{"formula": "CsDyCdTe3", "sg": "Cmcm", "xc": "HSE06 hybrid DFT", "remark": "4f levels left out", "theoretical Eg [eV]": 2.19}
{"formula": "AcPtPuO₆", "sg": "P3̄1c", "xc": "HSE06 hybrid DFT", "theoretical Eg [eV]": 2.65}